At the r²SCAN level, Sr₂Pt₃In₄ (P6̄2m, no. 189) (remark: metallic, and in good metals electrons carry most of the heat) shows a K/μ of 3.24, a vl of 3.43 km/s, a vt of 1.60 km/s, an average sound velocity of 1.80 km/s, a ΘD of 187 K and a minimum lattice thermal conductivity κ_min of 0.45 W/m-K.

According to r2SCAN+rVV10, C₉H₁₇CoN₆ (P1̄, no. 2) has a hull distance of 147 meV/atom, an E_coh per atom of 4.43 eV atom⁻¹ and a mass density of 1.54 g/cm^3.

According to r2SCAN+rVV10, C₁₄H₁₄O₇Zn (P2₁, no. 4) has an elastic constant C44 of 4.8 GPa, an elastic constant C55 of 12.0 GPa, an elastic constant C66 of 4.8 GPa, an elastic constant C15 of -2.5 GPa, an elastic constant C25 of 3.4 GPa and an elastic constant C35 of 9.9 GPa.

According to r²SCAN, Ti₃Co₄Cu (R3̄m, no. 166) has a mean Ti Bader volume of 9.4 Å3, a mean Co Bader volume of 14.8 Å3 and a mean Cu Bader volume of 12.7 Å3.